Within AM05, a (001) film of Ti5MoMn6 (about 12 Å thick ({110} on the underlying cubic axes)) is found to have a calculated band gap of 0.00 eV.

Within r²SCAN, Cr2SbTe6 (P-31m) (remark: not the ground state) is found to have a formation energy of -0.25 eV per atom.

A neutral platinum-site vacancy (site 1 of 3) in La4Pt3Zn (Pmm2) (32-atom cell) was studied in GGA-PBEsol, where its density of states within about 0.4 eV of the Fermi level equals 0.849 states/eV per atom.

Nb6Ta2Ti (C2/m) was studied in GGA-PBEsol, where its elastic Debye temperature equals 263.2 K.

Iron incorporated on the cobalt sublattice (site 2 of 3) in Co3Sn2Ti2 (R3m) (1 in 12) was studied in GGA-PBEsol, where its density of states within about 0.4 eV of the Fermi level equals 0.587 states/eV per atom, its spin polarisation near the Fermi level equals 29.86 %, its net spin moment of the cell equals 3 μB and its largest spin moment on one atom equals 0.650 μB.

Within r²SCAN, the neutral selenium self-interstitial in MnSe4Y2 (Fd-3m) (28-atom cell) is found to have a largest shift of a host atom of 1.248 Å.

Neutral aluminum on the platinum site in Al5CuPtSr (Imm2) (32-atom cell) was studied in r²SCAN, where its density of states within about 0.4 eV of the Fermi level equals 0.256 states/eV per atom.

Within r²SCAN, neutral gallium on the titanium site (site 2 of 2) in C2GaSiTi4 (P-6m2) (32-atom cell) is found to have a mean outward shift of the defect site's first shell of neighbours of 0.045 Å and a largest shift of a host atom of 0.046 Å.